Task: estimate the rev-vdW-DF2 result for CH adlayer on the Rh(100) surface (surface cell area 1.16 nm²).
Answer: work function of the adsorbate-covered surface at 0.9 per nm² 5.26 eV, q_Bader per adsorbate (average, 0.9 nm⁻²) -0.40 e, work function of the adsorbate-covered surface at 3.4 per nm² 4.88 eV, q_Bader per adsorbate (average, 3.4 nm⁻²) -0.41 e, work function of the adsorbate-covered surface at 5.2 per nm² 4.66 eV and q_Bader per adsorbate (average, 5.2 nm⁻²) -0.42 e

Task: estimate the RPBE//r2SCAN+rVV10 result for Cl/Ir(100) with 13.6 Cl atoms nm⁻² adsorbed on the originally clean surface (1.18 nm² surface cell) (remark: a rebuilt layer, which a real surface needn't reach; r2SCAN+rVV10 missed its lab check on level shifts).
Answer: surface work function 6.23 eV and shift in work function (ΔΦ) caused by the surface modification 0.83 eV

Task: estimate the r²SCAN result for an unsupported (010) film with a thickness of 1.24 nm, made of TiSi₂ (titanium silicide) in #70 (shortest axis: a, longest axis: c, atomic layers: 18, termination: Si on both faces (cut 0.72 Å above the next Ti layer), top-face adsorbate: ordered N, coverage: 4.9 atoms/nm²) (remark: this method missed its lab check on elements' work functions; partly reconstructed from the ideal cut).
Answer: (Φ_top + Φ_bottom)/2 5.09 eV